Calculated properties

| formula | case | theory | remark | result |
|---|---|---|---|---|
| a-In-Ga-O (cation ratio In:Ga = 2:1) | O atom (neighbours In at 2.15 Å (which has 5 O), In at 2.21 Å (5 O), In at 2.22 Å (5 O), In at 2.38 Å (6 O); 2.33 Å from the defect) at an O vacancy (charge 0; the missing O was bonded to 2 In and 1 Ga; nearest metals Ga at 1.6 Å, In at 2.0 Å, In at 2.6 Å, In at 3.1 Å and In at 3.4 Å) | LAK on r2SCAN geometries | such values missed their lab check; a learned potential made the glass | quadrupole coupling C_Q of ¹⁷O 2.20 MHz; field-gradient asymmetry η 0.78 |
| amorphous indium gallium zinc oxide with an atomic ratio of In:Ga:Zn = 2:1:1 | O atom (bonded to 1 In, 1 Ga and 1 Zn; 2.47 Å from the defect) at an O vacancy with one H 2.9 Å away (charge -1; as H on metal; the missing O was bonded to 2 In, 1 Ga and 1 Zn; the metals nearest to the vacant site are Ga at 1.6 Å, In at 1.9 Å, Zn at 2.3 Å, In at 2.3 Å and Zn at 3.0 Å) | LAK on r2SCAN geometries | such values missed their lab check; a learned potential made the glass; it may ionize in a larger cell; metals trap two of the electrons, and in HSE06 such forms are almost never as stable as charge +1 | quadrupole coupling C_Q of ¹⁷O 5.41 MHz |
| a-In-Zn-O (cation ratio In:Zn = 5:1) | O atom (bonded to 2 In and 2 Zn at 1.97 to 2.16 Å), no defects, quench #4 | HSE06 on r2SCAN geometries | such values missed their lab check; a learned potential made the glass | quadrupole coupling C_Q of ¹⁷O -1.51 MHz |
| amorphous indium gallium zinc oxide with an atomic ratio of In:Ga:Zn = 4:1:1 | O atom (bonded to 2 In and 1 Ga at 1.86 to 2.08 Å), no defects, quench #6 | HSE06 on r2SCAN geometries | such values missed their lab check; a learned potential made the glass | quadrupole coupling C_Q of ¹⁷O 5.82 MHz |
| a-InGaZnO4 (cooling rate 3 K/ps) | O atom (bonded to 1 In, 1 Ga and 1 Zn at 1.84 to 2.16 Å), no defects, quench #6 | r²SCAN | such values missed their lab check; a learned potential made the glass | quadrupole coupling C_Q of ¹⁷O 5.40 MHz; field-gradient asymmetry η 0.81 |
| a-In-Ga-O (cation ratio In:Ga = 1:1) | O atom (of a hydroxyl; neighbours Ga at 1.83 Å (which has 4 O), In at 2.16 Å (6 O), In at 2.26 Å (7 O); H at 1.110 Å; 1.11 Å from the defect) at interstitial H (charge +1; as a hydroxyl; nearest metals Ga at 2.4 Å, Ga at 2.5 Å, In at 2.6 Å, In at 2.6 Å and In at 2.7 Å) | r²SCAN | such values missed their lab check; a learned potential made the glass | quadrupole coupling C_Q of ¹⁷O -1.91 MHz; field-gradient asymmetry η 0.61 |
| amorphous indium gallium zinc oxide with an atomic ratio of In:Ga:Zn = 5:1:6 | O atom (bonded to 1 Ga and 2 Zn at 1.84 to 2.03 Å), no defects, quench #7 | r²SCAN | such values missed their lab check; a learned potential made the glass | quadrupole coupling C_Q of ¹⁷O 2.45 MHz; field-gradient asymmetry η 0.52 |
| amorphous form of In2O3 | O atom (bonded to 4 In; 3.59 Å from the defect) at an O vacancy holding two H (charge +2; as one H on metal and a hydroxyl; the missing O was bonded to 4 In; nearest metals In at 2.0 Å, In at 2.3 Å, In at 2.4 Å, In at 2.9 Å and In at 4.0 Å) | LAK on r2SCAN geometries | such values missed their lab check; a learned potential made the glass | quadrupole coupling C_Q of ¹⁷O 2.11 MHz |
| amorphous form of Ga2O3 | O atom (bonded to 3 Ga; 3.82 Å from the defect) at interstitial H (charge +1; as a hydroxyl; nearest metals Ga at 2.4 Å, Ga at 2.5 Å, Ga at 2.7 Å, Ga at 3.0 Å and Ga at 3.5 Å) | LAK on r2SCAN geometries | such values missed their lab check; a learned potential made the glass; includes a lasting rearrangement of the glass | quadrupole coupling C_Q of ¹⁷O 3.21 MHz |
| amorphous indium gallium zinc oxide with an atomic ratio of In:Ga:Zn = 3:1:1 | O atom (bonded to 3 In and 1 Ga at 1.82 to 2.39 Å), no defects, quench #8 | r²SCAN | such values missed their lab check; a learned potential made the glass | quadrupole coupling C_Q of ¹⁷O -2.38 MHz; field-gradient asymmetry η 0.66 |
| a-In-Zn-O (cation ratio In:Zn = 2:1) | O atom (bonded to 4 In at 2.10 to 2.61 Å), no defects, quench #8 | HSE06 on r2SCAN geometries | such values missed their lab check; a learned potential made the glass | quadrupole coupling C_Q of ¹⁷O -1.98 MHz |
| amorphous indium gallium zinc oxide with an atomic ratio of In:Ga:Zn = 1:4:1 | O atom (bonded to 4 Ga at 1.89 to 2.12 Å), no defects, quench #8 | r²SCAN | such values missed their lab check; a learned potential made the glass | quadrupole coupling C_Q of ¹⁷O 1.87 MHz; field-gradient asymmetry η 0.83 |
| a-In-Ga-O (cation ratio In:Ga = 1:5) | O atom (bonded to 3 Ga at 1.83 to 1.95 Å), no defects, quench #3 | HSE06 on r2SCAN geometries | such values missed their lab check; a learned potential made the glass | quadrupole coupling C_Q of ¹⁷O 5.69 MHz |
| a-In-Ga-O (cation ratio In:Ga = 3:1) | O atom (bonded to 4 In; 4.00 Å from the defect) at an O vacancy (charge +2; the missing O was bonded to 3 In and 1 Ga; nearest metals In at 1.9 Å, In at 2.2 Å, Ga at 2.4 Å, In at 2.6 Å and In at 3.3 Å) | HSE06 on r2SCAN geometries | such values missed their lab check; a learned potential made the glass; the sign means little, as η is near 1 | quadrupole coupling C_Q of ¹⁷O -2.49 MHz |
| amorphous Ga-Zn oxide (Ga:Zn = 1:1) | O atom (bonded to 1 Ga and 3 Zn; 3.52 Å from the defect) at an O vacancy holding two H (charge 0; as two H on metals; the missing O was bonded to 2 Ga and 1 Zn; nearest metals Ga at 1.7 Å, Ga at 2.9 Å, Ga at 3.1 Å, Zn at 3.6 Å and Ga at 3.7 Å) | LAK on r2SCAN geometries | such values missed their lab check; a learned potential made the glass; includes a lasting rearrangement of the glass | quadrupole coupling C_Q of ¹⁷O -3.35 MHz |
| amorphous In-Ga-Zn oxide (In:Ga:Zn = 2:1:2) | O atom (bonded to 3 In and 1 Zn; 3.47 Å from the defect) at an O vacancy (charge 0; the missing O was bonded to 1 Ga and 3 Zn; nearest metals Zn at 1.2 Å, Ga at 1.9 Å, Zn at 2.3 Å, Zn at 2.6 Å and Zn at 3.6 Å) | r²SCAN | such values missed their lab check; a learned potential made the glass | quadrupole coupling C_Q of ¹⁷O -1.99 MHz; field-gradient asymmetry η 0.61 |